* product complex of the gas-phase protolysis MnCp2 + CH3OH → Mn(CH3O)Cp + CpH, sextet: r2SCAN-D4//ωB97X-D3(BJ) (remark: not checked against measurements; a ground state's spin is unsure) relative enthalpy ΔH at 298 K (isolated reactants taken as zero) -1.1 kJ mol⁻¹
* monoclinic zirconium oxide, H–Mg defect pair (H_i–Mg_Zr), charge 0, spin 1/2, about C1 symmetry, nucleus: Zr with 7 O at 2.05 to 2.31 Å, 2.12 Å from the atom with the most spin: PBEsol on HSE06 geometries (remark: this charge is never the stable one) ⁹¹Zr quadrupole coupling constant CQ -22.1 MHz, net spin within the atom's Voronoi cell -0.008 electrons
* hydrolysis of Si-O in Si(OH)3-OH by water with HF assisting, in aqueous solution, with 3 extra explicit water molecules and 1 M etchant, via an associative route: ωB97M-V/C-PCM//B3LYP-D4 (remark: this method missed its lab check; in ωB97M-V/SMD it lies below a neighboring minimum, so is no barrier from that side) Gibbs free energy of the second transition state (H transfer) relative to the separated reactants at 25 °C 78.4 kJ mol⁻¹, G_rel of the 3rd TS (H transfer, T = 25 °C, zero at separated reactants) 78.8 kJ mol⁻¹, Gibbs energy ΔG of the fourth TS (silicon–oxygen bond cleavage and hydrogen transfer) relative to the separate reactants at 25 °C 62.9 kJ mol⁻¹
* monoclinic HfO2 in P21/c, C on O's site next to Mg on Hf's site, charge 0, spin 1, on the O site with 3 Hf at a mean 2.08 Å, about C1 symmetry, nucleus: C with 1 O at 1.33 Å, 3 Hf at 2.34 to 2.74 Å and 1 Mg at 2.36 Å, part of the defect and with the most spin: DD-PBE0 on HSE06 geometries (remark: the ground state is unsure) ¹³C isotropic hyperfine parameter a_iso 50.5 MHz, dipolar part of the ¹³C hyperfine interaction, (A∥ − A_iso)/2 -31.5 MHz, net spin within the atom's Voronoi cell 1.229 electrons
* interstitial H in amorphous In-Ga-Sn-Zn oxide (In:Ga:Sn:Zn = 2:1:1:2), 145-atom sample no. 3: HSE06 (relaxed in HSE06) (remark: a learned potential made the glass; the activation energy is too high, to judge by measurements on In-Ga-Zn oxides) long-range migration enthalpy Em from the ground-state site, q = +1 1.09 eV
* bare (10-10) surface of AlN, ordered monolayer of the thiol C11H22S (R-SH → RS* + H*, R = undec-10-enyl, H* on a surface anion): BEEF-vdW on rev-vdW-DF2 geometries (remark: not checked against measurements; a small difference, which magnifies errors) grafting energy per additional molecule between grafting densities of 2.59 and 3.24 nm⁻² (negative = favourable) -3.7 eV, grafting energy per additional molecule between grafting densities of 3.24 and 4.32 nm⁻² (negative = favourable) -3.0 eV
* unsupported 7-cation-layer slab model of the (0001) surface of α-Al2O3 (corundum, R-3c), (hkl) relative to a 4.8 Å × 4.8 Å × 13.0 Å cell, 2 × 2 in-plane supercell, adsorbate-free, 2 Ca on Al sites with 1 V_O per 78 Å² cell, dopants in the first cation layer: PBEsol on r2SCAN+rVV10 geometries (remark: the same calculation in r2SCAN+rVV10 missed its lab check; includes a lasting rearrangement of the host with the dopants in the middle) Ca dopant segregation energy referenced to the mid-film position, negative for favorable segregation -1.543 eV per Ca
* zircon (ZrSiO4), P–N defect pair (P_Si–N_O), charge +1, spin 1/2, about Cs symmetry, nucleus: O with 1 P at 1.54 Å and 2 Zr at 2.24 to 2.37 Å, 2.65 Å from the atom with the most spin, mean of 2 alike: hybrid DFT (HSE06) local p-channel spin population (PAW-sphere projection) 0.024 electrons
* initially clean ZrN(100) after adsorption of 14.3 S atoms per nm², reaction S(g) → S(surface), 0.84 nm² supercell: rev-vdW-DF2//r2SCAN+rVV10 (remark: not checked against measurements; a rebuilt layer, which a real surface needn't reach; its electronic state is in doubt; the slab may be too thin) integral reaction energy at this coverage, averaged from zero coverage -3.96 eV
* reaction Rh(CH2CHCH2)(CO)2(g) + 21/4 O2(g) → Rh(cr) + 5 CO2(g) + 5/2 H2O(g): CCSD(T) with measured sublimation enthalpies enthalpy change of the reaction at 298 K -24.43 eV
* W(110)/wz-Al0.67Sc0.33N(0001)/W(110) heterostructure under short-circuit conditions, 8 cation planes thick, ordered alloy with zigzag chains of the rarer cation, bcc W strained to fit the film, abrupt single-domain model, with 1/3 N added for each outermost cation at its top interface, polarized away from the top interface, planes counted from the interface that the polarization points away from: r2SCAN+rVV10 (remark: not checked against measurements) layer-resolved out-of-plane cation–anion polar shift (cation layer 1) 0.51 angstrom, layer-resolved out-of-plane cation–anion polar shift (cation layer 2) 0.51 angstrom, layer-resolved out-of-plane cation–anion polar shift (cation layer 3) 0.51 angstrom, layer-resolved out-of-plane cation–anion polar shift (cation layer 4) 0.51 angstrom, layer-resolved out-of-plane cation–anion polar shift (cation layer 5) 0.51 angstrom, layer-resolved out-of-plane cation–anion polar shift (cation layer 6) 0.51 angstrom
* bare β-Si3N4 (0001) surface, F atom (bonded to Si of the surface) of reacted hexafluorobutadiene (split into C2F3 (on N and Si), C2F2 (on N and Si) and F (on Si)), adsorbed at a surface density of 0.67 × 10¹⁴ per cm²: r2SCAN on r2SCAN+rVV10 geometries (remark: the surface is metastable, as it has a lower form; other products may be lower) Bader effective charge of fluorine in the ground state -0.83 e, Bader atomic charge q(F) in the core-hole final state, hole charge counted -0.02 e, screening electrons gained by the adsorbate with the core hole (Bader count, which overstates charge transfer) 0.14
* 4H-carborundum in P63mc, #186, Ge–Be defect pair (Ge_Si–Be_Si), 4H polytype, charge -1, spin 1/2, on the hexagonal site of Si and the hexagonal site of Si, about C1 symmetry, nucleus: C with 4 Si at 1.88 to 1.90 Å, 2.97 Å from the atom with the most spin, mean of 2 alike: DD-PBE0 on HSE06 geometries ¹³C isotropic hyperfine parameter a_iso 9.20 MHz, dipolar part of the ¹³C hyperfine interaction, (A∥ − A_iso)/2 4.15 MHz, net spin within the atom's Voronoi cell 0.037 electrons
* aqueous reaction of HF with B(OH)2-OSi(OH)3 (a model cluster for borosilicate glass) that breaks the B–O bond, with 6 extra explicit water molecules and 1 M etchant, via an associative route: ωB97M-V/C-PCM//B3LYP-D4 (remark: this method missed its lab check; the change with temperature is unreliable) decadic logarithm of the Eyring–Polanyi rate per bond in s⁻¹ at 80 °C with etchant at 1 mol dm⁻³ 3.5
* Be/Ge co-substituted wurtzite AlN with cation-site fractions of 8.33% Be and 8.33% Ge, fully relaxed, one Al40Be4Ge4N48 SQS, lowest unconstrained polarization switching pathway found for 48 f.u.: DFT (r2SCAN) (remark: not checked against measurements) barrier height for polarization switching 81.3 meV per formula unit
* HfO2 (polar orthorhombic Pca2₁) doped with Ho on 12.5% of the cation sublattice and charge-balanced by vacancies on 3.12% of O sites, fully relaxed Hf28Ho4O62 supercell, one special quasi-random structure: DFT (PBEsol) (remark: not checked against measurements) unit-cell dimension a 5.240 angstrom, cell length b 5.055 angstrom, c 5.104 angstrom
* wurtzite GaN in P63mc, Sc on Ga's site next to interstitial N, charge +2, spin 1/2, about Cs symmetry, nucleus: Ga with 4 N at 1.94 to 1.96 Å, 3.57 Å from the atom with the most spin: r2SCAN on HSE06 geometries (remark: the isotropic part lacks core polarization; in a test radical the isotropic part was over 25% off the all-electron value) gallium-69 contact hyperfine constant -6.53 MHz, b(⁶⁹Ga) (axial hf term, A∥ = a + 2b) -0.33 MHz
* hydroxylated w-ZnO(0001) with a bridging OH coverage of 5.6 nm⁻², surface Zn atom (bonded to 3 O, and to O of the adsorbate; 1.2 Å below the adsorbate-free surface's top heavy atom) beside the adsorbed product of the step O-H* + Ti(OiPr)4 → O-Ti(OiPr)3* + iPrOH, adsorbed at a surface density of 0.92 × 10¹⁴ per cm²: r2SCAN ΔSCF on r2SCAN+rVV10 geometries (remark: its lab check passed, but had no case like this; the slab has an unscreened polarization field; the slab's own field lowers the top's lines by roughly 0.2 eV against the substrate's; its calibration, in a metal, may not carry over; the product may have lower forms) Zn 2p3/2 BE (vs. E_vac of the adsorbate-free surface, one-point calibration to experiment) 1024.30 eV
* rutile TiO2 in P42/mnm, interstitial Mo: hybrid DFT (HSE06) (remark: a lower state may be missing; a further charge may be stable; this method missed its lab check) q_max (stable charge states) 6 e, lowest value of q among the stable charge states 0.00 e
* Ag in Fm-3m, Os on Ag's site: DFT (r2SCAN) (remark: not checked against measurements) dissolution energy of Os, referenced to bulk Os 3.01 eV
* the aqueous cleavage of the Si-Sb bond of SiH2(OH)-SbH2 (a cluster model of antimony-doped silicon) by HF with H3O⁺, 3 further explicit waters, etchant at 1 mol/L, its parts already together, associative path: PBE0-D3(BJ)/SMD//B3LYP-D4 (remark: this method missed its lab check; the change with temperature is unreliable) log10(k_Eyring/s⁻¹) per bond at 80 °C with 1 mol/L pre-associated etchant -0.3
* α-cristobalite SiO2(101) surface with 4.9 single silanol groups per nm², band of the rock of CH3 bonded to Si (mixed with the antisymmetric Si-C stretch of CH3 bonded to Si; the 2nd highest in wavenumber of 3 such; 2 modes per cell) at the reacting site before the step O-SiMe3* + SiCl4 → O-SiCl3* + SiMe3Cl (earlier: SiMe3(NMe2) binds at O-H and loses NMe2 as HNMe2), 1.6 nm² surface cell: DFT (PBEsol) (remark: not checked against measurements; rough, from few k-points) IIR per cell (in-plane, x + y) 86 km/mol
* dissociation of adsorbed MoOF4 into adsorbed MoOF3 and F on C2H5-precovered Mo(110) (3.6 C2H5 per nm²), supercell area of 1.12 nm²: harmonic transition-state theory on optB88-vdW//rev-vdW-DF2 (remark: the same calculation in rev-vdW-DF2 missed its lab check on clean surfaces' barriers; the layer rearranges into a higher form than its reference, and a lower one may exist; it may split as it lands; the barrier may be too high, as the path starts above the reactants' lowest state; may be too fast, as any rise to the separated fragments isn't counted) log10 of the forward rate coefficient in s⁻¹ at 200 °C 7.8, log10 of the forward rate coefficient in s⁻¹ at 300 °C 8.8, log10 of the forward rate coefficient in s⁻¹ at 400 °C 9.5
* amorphous Ga-Zn-O with Ga:Zn = 1:5, O atom (bonded to 1 Ga and 3 Zn; 3.56 Å from the defect) at interstitial H (charge +1; as a hydroxyl; nearest metals Zn at 2.3 Å, Zn at 2.3 Å, Zn at 2.4 Å, Zn at 2.6 Å and Zn at 2.9 Å): DFT (r2SCAN) (remark: such values missed their lab check; a learned potential made the glass) ¹⁷O C_Q -1.61 MHz, quadrupolar asymmetry parameter ηQ 0.52